Calculated properties

[r²SCAN] KNaB10C2 in I4mm: density ρ = 2.35 g/cm^3, energy above the lowest-energy combination of other phases = 7 meV per atom, crystal binding energy relative to isolated atoms = 5.84 eV/atom
[r2SCAN+rVV10] Mg2PI in R-3m: density ρ = 3.44 g/cm^3, energy above the lowest-energy combination of other phases = 21 meV per atom, crystal binding energy relative to isolated atoms = 3.10 eV/atom
[r²SCAN] trigonal H2Hf2N in #164: density ρ = 12.71 g/cm^3, crystal binding energy relative to isolated atoms = 5.51 eV/atom, Fermi-level density of states = 0.281 per eV per atom
[rev-vdW-DF2] monoclinic Br2Pd in #14: density ρ = 5.63 g/cm^3 [observed: density = 5.173 g/cm³ (monoclinic, 289 K)]
[PBE] tetragonal AgMo2TcTi4 in #99: density ρ = 7.59 g/cm^3, energy above the lowest-energy combination of other phases = 17 meV per atom, crystal binding energy relative to isolated atoms = 5.57 eV/atom, Fermi-level density of states = 0.88 per eV per atom
[r²SCAN] tetragonal CsCu2S2 in #139: density ρ = 4.99 g/cm^3, crystal binding energy relative to isolated atoms = 3.58 eV/atom, Fermi-level density of states = 0.61 per eV per atom
[r²SCAN] monoclinic Ba2Cu2HgO4 in #12: density ρ = 6.51 g/cm^3, energy above the lowest-energy combination of other phases = 107 meV per atom, crystal binding energy relative to isolated atoms = 4.18 eV/atom
[r2SCAN+rVV10] rhombohedral Na5O2 in #166: density ρ = 1.94 g/cm^3, energy above the lowest-energy combination of other phases = 103 meV per atom, crystal binding energy relative to isolated atoms = 2.71 eV/atom, Fermi-level density of states = 0.10 per eV per atom
[r²SCAN] tetragonal H6IrNaPb in #129: density ρ = 6.92 g/cm^3, energy above the lowest-energy combination of other phases = -47 meV per atom, crystal binding energy relative to isolated atoms = 3.00 eV/atom
[r²SCAN] trigonal CKO2Ti2 in #164: density ρ = 4.29 g/cm^3, crystal binding energy relative to isolated atoms = 6.03 eV/atom, Fermi-level density of states = 0.223 per eV per atom
[r²SCAN] tetragonal Tc3Ti4Zr in #123: density ρ = 7.34 g/cm^3, energy above the lowest-energy combination of other phases = 16 meV per atom, crystal binding energy relative to isolated atoms = 5.81 eV/atom, Fermi-level density of states = 0.55 per eV per atom
[r²SCAN] monoclinic INaO6Sr2 in #14: density ρ = 5.14 g/cm^3, energy above the lowest-energy combination of other phases = -56 meV per atom, crystal binding energy relative to isolated atoms = 4.28 eV/atom
[r²SCAN] tetragonal As2PdTh in #129: density ρ = 9.75 g/cm^3, crystal binding energy relative to isolated atoms = 5.00 eV/atom, Fermi-level density of states = 0.719 per eV per atom
[r2SCAN+rVV10] rhombohedral AgCsF6 in #166: density ρ = 4.24 g/cm^3, crystal binding energy relative to isolated atoms = 2.71 eV/atom
[r²SCAN] double perovskite BaCo2O6Sm: density ρ = 7.40 g/cm^3, energy above the lowest-energy combination of other phases = 113 meV per atom, Fermi-level density of states = 0.39 per eV per atom
[r²SCAN] tetragonal Ge2MgY2 in #127: density ρ = 5.16 g/cm^3, crystal binding energy relative to isolated atoms = 4.42 eV/atom, Fermi-level density of states = 0.25 per eV per atom